Calculated properties

4H-carborundum [P63mc], substitutional N on the C site neighboring substitutional Be on the Si site, 4H polytype, charge 0, spin 1/2, on the hexagonal site of C and the hexagonal site of Si, about Cs symmetry; HSE06 hybrid DFT; net spin on all the Be atoms 0.06 electrons; net spin on all the C atoms 0.89 electrons; net spin on all the N atoms 0.01 electrons; net spin on all the Si atoms 0.04 electrons
β-Ga2O3 [C2/m], Be on Ga's site next to In on Ga's site, charge 0, spin 1/2, on the Ga site with 4 O at a mean 1.84 Å and the Ga site with 6 O at a mean 2.00 Å, about C1 symmetry; r²SCAN on HSE06 geometries; net spin on all the Be atoms -0.01 electrons; net spin on all the Ga atoms -0.01 electrons; net spin on all the In atoms -0.01 electrons; net spin on all the O atoms 1.03 electrons
cubic carbon [Fd-3m], substitutional Be dopant, charge +1, spin 3/2, about Td symmetry; HSE06 hybrid DFT; net spin on all the Be atoms 0.33 electrons; net spin on all the C atoms 2.67 electrons